Simulation summary

| compound | symmetry | system | functional | remark | result |
|---|---|---|---|---|---|
| CH$_3$O on CO-precovered Mo(110) (12.5 CO/nm²) | - | supercell area of 1.12 nm² | rev-vdW-DF2 | this method missed its lab check on clean surfaces | energy of formation from CH$_4$(g), H$_2$O(g) and H$_2$(g) 0.17 eV; change in adsorption energy relative to the clean surface (positive = weaker binding) 0.71 eV |
| a-GeS$_2$ | - | reaction S-S + H2O → S-OH + H-S of one molecule with one S-S bond, scissile homonuclear S–S bond of 2.06 Å, picked for low TS energy, attacked S bound to 1 S and 1 Ge, leaving S bound to 1 S and 1 Ge at an angle of 106° to the bond | r2SCAN+rVV10 | barely checked against measurements; a learned potential made the glass; other bonds change too; probably about 0.2 eV too low, to judge by coupled cluster on molecules | transition state energy E$_{TS}$ (referenced to the free gas and pristine glass) 1.83 eV; ΔE‡ relative to the molecule's lowest minimum beside the bond 2.14 eV |
| C | Fd-3m | O on C's site next to S on C's site, in its lowest form at each charge | HSE06 | - | change in defect formation energy at -1.5% volumetric strain under hydrostatic deformation, charge state +2, Fermi level at the VBM 445 meV; change in defect formation energy at +1.5% volumetric strain under hydrostatic deformation, charge state +2, Fermi level at the VBM -435 meV; ΔE$_f$ at -2% biaxial strain in the (001) plane, lowest-energy defect orientation, q = +2, E$_F$ = E$_{VBM}$ 1305 meV; ΔE$_f$ at +2% biaxial strain in the (001) plane, lowest-energy defect orientation, q = +2, E$_F$ = E$_{VBM}$ -540 meV; change in defect formation energy at -1% strain under uniaxial stress along [110] for charge state +2, most favorable orientation, Fermi level at the VBM 260 meV; change in defect formation energy at +1% strain under uniaxial stress along [110] for charge state +2, most favorable orientation, Fermi level at the VBM -232 meV |
| Mg-Zr co-doped wurtzite AlN with 8.33% Mg and 8.33% Zr on the cation sites | - | (0001) film, -1% biaxial strain, one Al$_{40}$Mg$_4$Zr$_4$N$_{48}$ SQS, lowest-barrier unconstrained switching path found, 48 f.u. | HSE06 on r2SCAN+rVV10 geometries | not checked against measurements | ΔE$_{sw}$ (switching barrier) 80.0 meV per formula unit |
| β-Si3N4 | P63/m | Se on N's site, 2c (on the threefold axis) N site, charge -1, no free-carrier scattering, averaged over directions | r2SCAN + T-matrix and Boltzmann transport | this method missed its lab check on dopants that give free carriers; the defect's scattering is probably a little low; may not be converged in the phonon mesh; rough, as it's largely extrapolated to long waves; this method makes the pure crystal's conductivity far too high | lattice part of the thermal conductivity at 300 K with 1 × 10²¹ defects per cm³ 27.2 W/(m K) |
| free-standing ZrO$_2$ slab (parent phase: tetragonal P42/nmc, orientation: (101), cation layers: 6) | - | hkl in the 3.6 × 3.6 × 5.2 Å setting, 1×2 supercell, unpassivated, 2 Al-substituted Zr sites and 1 O vacancy per 91 Å² cell, dopants in the first cation layer from the surface | LDA on r2SCAN+rVV10 geometries | the same calculation in r2SCAN+rVV10 missed its lab check | E(Al in the given layer) − E(Al at the film center) -0.231 eV per Al |
| monoclinic HfO2 | P21/c | Si on Hf's site next to Ti on Hf's site, in its lowest form at each charge | DD-r2SCAN | the spin is unsure; not checked against measurements | (2-/-) double acceptor level above the valence band 5.35 eV; pressure coefficient of ε(-1/-2) − E$_V$ 29 meV/GPa; pressure coefficient of the (-1/-2) transition level relative to the conduction band, as depth below the CBM -21 meV/GPa |
| alpha-Al$_2$O$_3$ | No. 167 | fluorine incorporated on the oxygen sublattice next to chlorine incorporated on the oxygen sublattice (F$_{O}$–Cl$_{O}$), charge -1, spin 1/2, about C1 symmetry, nucleus: Al with 1 F at 1.80 Å, 2 O at 1.87 to 1.94 Å and 1 Cl at 2.43 Å, part of the defect and with the most spin | DD-PBE0 on HSE06 geometries | this charge is never the stable one | quadrupole coupling constant C$_Q$(²⁷Al) -8.31 MHz; N↑ − N↓ in the atom's Voronoi cell 0.257 electrons |